r2SCAN gives the Hf8ON2 (111) surface (No. 12) an E_surf of 2.19 J/m2.
r2SCAN gives the BeCoAlO4 (001) surface (No. 91) (no spin) (remark: may be polar) an E_surf of 2.39 J/m2.
r2SCAN gives the (10-14) surface of Ca3Ta4O12F2 (R-3m) an E_surf of 1.23 J/m2.
r²SCAN+rVV10 predicts that the Sc4Nb20S41 (0001) surface (No. 160) has an E_surf of 0.13 J/m2.
r2SCAN gives the (130) surface of KEr2CuS4 (Cmcm) (another cut) an E_surf of 0.66 J/m2.
r2SCAN predicts that the Pb4HfTi3O12 (10-10) surface (No. 160) has an E_surf of 0.93 J/m2.
r2SCAN gives the Hf3Cu2Ag (311) surface (No. 227) an E_surf of 1.79 J/m2.
r²SCAN+rVV10 gives the CdTe3 (11-22) surface (No. 164) (remark: perhaps lowered by a distortion) an E_surf of 0.12 J/m2.
r2SCAN predicts that the Mn3Co8Si5 (210) surface (No. 221) has an E_surf of 2.51 J/m2.
r2SCAN gives the CsCl-type MgPd (111) surface (No. 221) an E_surf of 1.41 J/m2.
r2SCAN predicts that the Sc2W5B7 (151) surface (No. 63) has an E_surf of 2.87 J/m2.
r2SCAN gives the (320) surface of LiZn2Be2AlS6 (Pna21) an E_surf of 0.45 J/m2.
r2SCAN gives the NbPt (001) surface (No. 129) an E_surf of 1.47 J/m2.
r2SCAN gives the (013) surface of TaRuSi (Pnma) an E_surf of 2.63 J/m2.
r²SCAN+rVV10 gives the Ba2O (111) surface (No. 129) an E_surf of 0.41 J/m2.
r²SCAN+rVV10 gives the CdSc2Te4 (310) surface (No. 227) an E_surf of 0.64 J/m2.
r2SCAN gives the (01-11) surface of Al4V2O9 (P-3c1) an E_surf of 1.81 J/m2.
r2SCAN predicts that the TiW3 (210) surface (No. 225) has an E_surf of 3.37 J/m2.
r2SCAN gives the Sr2HfGeO6 (110) surface (No. 87) an E_surf of 1.30 J/m2.
r²SCAN+rVV10 predicts that the (201) surface of Cs2C2O4 (Pbam) has an E_surf of 0.29 J/m2.
r²SCAN+U gives the La2NiHfO6 (112) surface (No. 14) an E_surf of 1.27 J/m2.
r2SCAN gives the NaSr3SiS3 (100) surface (No. 50) an E_surf of 0.48 J/m2.
r2SCAN gives the CeB2 (11-22) surface (No. 191) an E_surf of 1.86 J/m2.
r²SCAN+rVV10 gives the (310) surface of Zn5Sn2Si3N10 (I-4) (remark: may be polar) an E_surf of 2.30 J/m2.